AlN, defect pair of Al-site Mg and Al-site Li, charge -1, spin 1, about Cs symmetry, nucleus: N with 3 Al at 1.82 to 1.85 Å and 1 Li at 1.92 Å, 3.23 Å from the atom with the most spin, mean of 2 alike by HSE06 -> smallest-magnitude principal value of the ¹⁴N hyperfine tensor 0.72 MHz, nitrogen-14 hyperfine interaction tensor eigenvalue with the middle absolute value 1.56 MHz, principal ¹⁴N hyperfine coupling constant of largest magnitude 5.18 MHz, core spin-polarisation contribution to the ¹⁴N Fermi contact term -1.63 MHz
monoclinic ZrO2, defect pair of O-site N and Zr-site Ca, charge +2, spin 1/2, on the O site with 3 Zr at a mean 2.09 Å, about C1 symmetry, nucleus: N with 2 O at 1.33 to 1.37 Å, 2 Zr at 2.48 to 2.58 Å and 1 Ca at 2.94 Å, part of the defect and with the most spin by HSE06 -> smallest-magnitude principal value of the ¹⁴N hyperfine tensor 0.41 MHz, nitrogen-14 hyperfine interaction tensor eigenvalue with the middle absolute value 1.99 MHz, principal ¹⁴N hyperfine coupling constant of largest magnitude 122 MHz, core spin-polarisation contribution to the ¹⁴N Fermi contact term -39.7 MHz